ωB97M-V//ωB97X-D3(BJ) predicts that the gas-phase dissociation ZrCl3(OAc)⁺ → ZrCl3⁺ + OAc (remark: not checked against measurements) has a 0 K dissociation energy of 2.93 eV.
ωB97M-V//ωB97X-D3(BJ) gives the gas-phase dissociation B(vinyl)⁻ → B + C2H3⁻ (remark: not checked against measurements) a 0 K dissociation energy of 4.26 eV.
ωB97M-V//ωB97X-D3(BJ) gives the gas-phase reaction La(SH)⁻ → La + SH⁻ (remark: not checked against measurements; an atom's spin-orbit lowering may be too small) a 0 K dissociation energy of 2.32 eV.
ωB97M-V//ωB97X-D3(BJ) gives the gas-phase dissociation Ru(allyl)I⁻ → Ru(allyl) + I⁻ (remark: not checked against measurements) a 0 K dissociation energy of 1.88 eV.
ωB97M-V//ωB97X-D3(BJ) predicts that the gas-phase dissociation SiMe2I⁻ → SiMeI + CH3⁻ (remark: not checked against measurements) has a 0 K dissociation energy of 4.17 eV.
ωB97M-V//ωB97X-D3(BJ) predicts that the gas-phase dissociation MoCp(OH)⁺ → MoCp⁺ + OH (remark: not checked against measurements) has a 0 K dissociation energy of 4.90 eV.
ωB97M-V//ωB97X-D3(BJ) predicts that the gas-phase dissociation PbCl4⁻ → PbCl3 + Cl⁻ (remark: not checked against measurements) has a 0 K dissociation energy of 2.70 eV.
ωB97M-V//ωB97X-D3(BJ) gives the dissociation of GeCl₂I⁻ into GeClI and Cl⁻ in the gas phase (remark: not checked against measurements) a 0 K dissociation energy of 2.33 eV.
ωB97M-V//ωB97X-D3(BJ) predicts that the dissociation of SbBr₂(NH₂)⁻ into SbBr(NH₂) and Br⁻ in the gas phase (remark: not checked against measurements) has a 0 K dissociation energy of 1.38 eV.
ωB97M-V//ωB97X-D3(BJ) gives the gas-phase dissociation SnCl3(OSiH3)⁻ → SnCl3⁻ + SiH3O (remark: not checked against measurements) a 0 K dissociation energy of 2.09 eV.
ωB97M-V//ωB97X-D3(BJ) predicts that the gas-phase dissociation tBu-amd⁻ → CH3CNC(CH3)3 + NtBu⁻ (parent molecule: the neutral radical of the N,N'-di-tert-butylacetamidinato ligand) (remark: not checked against measurements) has a 0 K dissociation energy of 4.84 eV.
ωB97M-V//ωB97X-D3(BJ) predicts that the gas-phase dissociation BH2(OiPr)⁺ → BH(OiPr) + H⁺ (remark: not checked against measurements) has a 0 K dissociation energy of 7.96 eV.
ωB97M-V//ωB97X-D3(BJ) gives the gas-phase dissociation Ti(O)H2⁺ (rearranged) → TiH2⁺ (rearranged) + O (remark: not checked against measurements; unsure, as CCSD(T) disagrees) a 0 K dissociation energy of 6.62 eV.
ωB97M-V//ωB97X-D3(BJ) gives the gas-phase dissociation Al(NEtMe)3⁺ → Al(NEtMe)2⁺ + NEtMe (remark: not checked against measurements) a 0 K dissociation energy of 2.19 eV.
ωB97M-V//ωB97X-D3(BJ) gives the gas-phase dissociation MoF5(OH)⁻ → MoF5 + OH⁻ (remark: not checked against measurements) a 0 K dissociation energy of 4.83 eV.
ωB97M-V//ωB97X-D3(BJ) predicts that the reaction PO₂(OH)⁺(g) → PO(OH)⁺(g) + O(g) (remark: not checked against measurements) has a 0 K dissociation energy of 3.88 eV.
ωB97M-V//ωB97X-D3(BJ) predicts that the gas-phase dissociation Al(O2CH)2⁺ → Al(O2CH) + O2CH⁺ (rearranged) (remark: not checked against measurements) has a 0 K dissociation energy of 5.22 eV.
ωB97M-V//ωB97X-D3(BJ) gives the gas-phase dissociation MoCl4(NMe2)⁻ → MoCl3(NMe2)⁻ + Cl (remark: not checked against measurements; far from the other functionals) a 0 K dissociation energy of 3.66 eV.
ωB97M-V//ωB97X-D3(BJ) predicts that the gas-phase fragmentation of the rearranged CH₂SiH₃⁺ cation to H⁺ and neutral SiH₂CH₂ (parent molecule: silylmethyl radical) (remark: not checked against measurements) has a 0 K dissociation energy of 8.97 eV.
ωB97M-V//ωB97X-D3(BJ) gives the gas-phase dissociation BiMe⁺ → Bi + CH3⁺ (remark: not checked against measurements; may be wrong, to judge by measurements) a 0 K dissociation energy of 4.16 eV.
ωB97M-V//ωB97X-D3(BJ) predicts that the gas-phase dissociation TaCl(OMe)⁺ → TaCl + OCH3⁺ (rearranged) (remark: not checked against measurements; a ground state's spin is unsure) has a 0 K dissociation energy of 5.22 eV.
ωB97M-V//ωB97X-D3(BJ) gives the gas-phase dissociation SnCl3(OCH2CF3)⁺ → SnCl3 + OCH2CF3⁺ (rearranged) (remark: not checked against measurements) a 0 K dissociation energy of 0.47 eV.
ωB97M-V//ωB97X-D3(BJ) predicts that the gas-phase dissociation RuOBr3⁺ → RuBr3 + O⁺ (remark: not checked against measurements) has a 0 K dissociation energy of 8.23 eV.
ωB97M-V//ωB97X-D3(BJ) gives the reaction N₂O⁺(g) → N₂⁺(g) + O(g) (parent molecule: nitrous oxide) (remark: not checked against measurements; unsure, as CCSD(T) disagrees) a 0 K dissociation energy of 4.87 eV.
ωB97M-V//ωB97X-D3(BJ) predicts that the gas-phase dissociation TaCl3(OEt)⁻ → TaCl3 + OEt⁻ (remark: not checked against measurements; spin-contaminated; a ground state's spin is unsure) has a 0 K dissociation energy of 4.48 eV.
ωB97M-V//ωB97X-D3(BJ) gives the reaction RuCl₃(OH)⁺(g) → RuCl₂(OH)⁺(g) + Cl(g) (remark: not checked against measurements) a 0 K dissociation energy of 2.13 eV.
ωB97M-V//ωB97X-D3(BJ) gives the gas-phase dissociation CF3CF2CH3⁻ (much stretched) → CF3CF2CH2 + H⁻ (parent molecule: 1,1,1,2,2-pentafluoropropane) (remark: not checked against measurements; the ion is at best metastable) a 0 K dissociation energy of 2.80 eV.
ωB97M-V//ωB97X-D3(BJ) gives the gas-phase dissociation CoFCl2⁻ → CoFCl + Cl⁻ (remark: not checked against measurements) a 0 K dissociation energy of 2.66 eV.
ωB97M-V//ωB97X-D3(BJ) predicts that the gas-phase dissociation InFBr⁺ → InF⁺ + Br (remark: not checked against measurements) has a 0 K dissociation energy of 2.89 eV.
ωB97M-V//ωB97X-D3(BJ) gives the gas-phase dissociation Ge(CH2tBu)Cl3⁺ → GeCl3 + CH2tBu⁺ (rearranged) (remark: not checked against measurements; the ion is at best metastable) a 0 K dissociation energy of -0.21 eV.
ωB97M-V//ωB97X-D3(BJ) predicts that the gas-phase dissociation GeCl3(dmae)⁺ (rearranged) → GeCl2(dmae)⁺ + Cl (dmae: 2-dimethylaminoethoxo) (remark: not checked against measurements) has a 0 K dissociation energy of 1.62 eV.
ωB97M-V//ωB97X-D3(BJ) predicts that the gas-phase dissociation Ru(allyl)Cl(CO)2⁺ → Ru(allyl)Cl(CO)⁺ + CO (remark: not checked against measurements) has a 0 K dissociation energy of 1.11 eV.